Computed values

* stepped (0001) surface of 4H-SiC (bilayer step height), all other surface sites capped by H, reaction GeH4(g) → GeH3* + H* (dissociative adsorption; GeH3 goes to the C atom and H to the Si atom) at an atom of a step's edge and the lower terrace's nearest (bare C and bare Si), surface cell area 2.62 nm²: transition-state theory on rev-vdW-DF2//r2SCAN+rVV10 (remark: r2SCAN+rVV10 missed its lab check on barriers; a barrierless path may exist; a lower path may exist) log10 of the rate of crossing the barrier in s⁻¹ (from the gas at 1 Torr, per free site, 1100 °C) 4.0, log10 of the rate of crossing the barrier in s⁻¹ (from the gas at 1 Torr, per free site, 1350 °C) 4.0, log10 of the rate of crossing the barrier in s⁻¹ (from the gas at 1 Torr, per free site, 1600 °C) 4.1
* (101) surface of α-cristobalite SiO₂ with a single-silanol density of 4.9 nm⁻², etch step (*O)2SiF2 + CHF3(g) → (*O)SiF3 + *OCHF2 (CHF3 breaking the Si-O back bond; once the site has reacted with 1 HF), 1.63 nm² supercell: transition-state theory on rev-vdW-DF2//r2SCAN+rVV10 (remark: r2SCAN+rVV10 missed its lab check on barriers) log10 of the rate of crossing the barrier in s⁻¹ (from the gas at 1 Torr, per free site, 25 °C) -33.0, log10 of the rate of crossing the barrier in s⁻¹ (from the gas at 1 Torr, per free site, 250 °C) -18.2, log10 of the rate of crossing the barrier in s⁻¹ (from the gas at 1 Torr, per free site, 600 °C) -10.2, log10 of the rate constant of crossing the barrier in s⁻¹ (from the adsorbed state, 25 °C) -25.6, log10 of the rate constant of crossing the barrier in s⁻¹ (from the adsorbed state, 250 °C) -9.7